DFT results

1. VSe3 [P21/m], at 300 kelvin: r2SCAN+rVV10 median vg of heat-carrying phonons along the κ_max direction 1.8 km s⁻¹, median phonon lifetime (heat-carrying modes, κ_max direction) 13 ps